DFT results

We ran the learned potential PET-MAD, at its own relaxed structure and not DFT's on CsKTa2S6 (Cm) and found that its MLIP-relaxed volume is 29.08 Å3/atom, its MLIP formation energy (MLIP-relaxed structures) is -1.337 eV/atom and its MLIP energy above competing phases (MLIP-relaxed structures) is 8 meV/atom.

We ran DFT-PBE on NaB₃O₅ (P2₁, #4) and found that its ρ is 2.26 g/cc and its atomization energy per atom is 6.30 eV/atom. When (Na2O)0.25(B2O3)0.75 (alloy, amorphous) is measured, the density is 2.266 g/cm³ (annealed glass, batch composition, Archimedes in kerosene).

We ran DFT-r2SCAN on MoMgCa₂O₆ (R3, #146) and found that its formation energy from the elements is -2.87 eV/atom.

We ran DFT-r2SCAN on Tc₃P (I4̄2m, #121) and found that its formation energy from the elements is -0.38 eV/atom.

When U₃As₄ (R3̄m, #166) is calculated with DFT-PBE, the formation energy from the elements is -0.45 eV/atom. In the lab, U3As4 (I-43d) shows a formation enthalpy of -720 kJ/mol, or -1.066 eV/atom (298 K).

When Bi₂YO₄Br (P4/mmm, #123) is calculated with DFT-r2SCAN, the formation energy from the elements is -2.17 eV/atom.

We ran r²SCAN+U on V₅Na₂O₁₀ (P1, #1) and found that its average volume per atom is 12.3 Å3/atom.

When Tl4Cr8O23(O2) (Cm) is calculated with r²SCAN+U, the average volume per atom is 15.7 Å3/atom.

When PtK₂H₄ (P4₂/mnm, #136) is calculated with DFT-r2SCAN, the formation energy from the elements is -0.49 eV/atom.

We ran r²SCAN+rVV10 on Ni₁₃La (Fm3̄c, #226) and found that its formation energy from the elements is -0.07 eV/atom.

When double perovskite OsMgSr₂O₆ is calculated with DFT-r2SCAN, the calculated energy band gap is 0.00 eV.

When Ru₂MnO₆ (P6₃/mcm, #193) is calculated with r²SCAN+U, the formation energy from the elements is -1.34 eV/atom.